Calculated properties

formula & system & method & remark & activation barrier from the adsorbed reactant [eV] & energy of the transition state relative to the gas-phase reactant [eV] \\
\hline
reaction Ir(cod)(Cp)* → Ir(cyclo[CCH2CH2CHCHCH2CH2CH])(Cp)* + H* on Ir(111) & cod: 1,5-cyclooctadiene & r2SCAN+rVV10//rev-vdW-DF2 & the same calculation in rev-vdW-DF2 missed its lab check & 0.20 & -1.36 \\